When Rh3Ga [I4/mmm, No. 139] is calculated with PBEsol, the formation energy is -0.3 eV per atom.

When CaScPb6 [P4/mmm] is calculated with PBEsol, the volume is 28 Å³ per atom.

When VHfCN [R3m] is calculated with rSCAN (remark: doubtful: it includes the strain energy of another functional's geometry), the formation energy is -1.2 eV per atom.

When ScCrIr6 [P4/mmm, No. 123] (on the lattice of TiCrIr6) is calculated with PBEsol, the mean distance to the nearest neighbour is 2.634 Å and the mean distance from the Sc site to its 12 nearest neighbours is 2.726 Å.

We ran DD-r2SCANH on HgZn5S4Te2 [R3, No. 146] and found that its calculated band gap is 1.8 eV.

We ran evGW0@r2SCAN on BaSbAsO6 [P312, No. 149] and found that its calculated smallest direct gap is 6.035 eV.

We ran PET-OMat-S (machine-learned potential) on Tl2Al3P3S3 [Pmm2, No. 25] and found that its formation energy is -0.4 eV per atom.

When Pd3RhNi [Cm] is calculated with mBEEF, the calculated band gap is 0.0 eV.

We ran HSE06 on K4Co7O16 [P2_1, No. 4] (remark: doubtful: the cell isn't fully relaxed) and found that its calculated band gap is 1.4 eV.

When FeAu4Cu3 [Pmmm, No. 47] is calculated with HSE06 (remark: doubtful: it relaxed to a cell whose proportions differ from the given one's by over 8%), the calculated band gap is 0.0 eV.

We ran PET-OMat-S (machine-learned potential) on Lu2Mo2C3 [C2/m, No. 12] (+0.75% biaxial strain in the (001) plane) and found that its energy relative to the unstrained cell is 1.640 meV/atom and its mean in-plane stress, positive in tension is 2.498 GPa.

We ran PBEsol on Ta3NbW2Ru2 [Pmm2, No. 25] and found that its density of states within about 0.2 eV of the Fermi level is 0.463 states/eV per atom.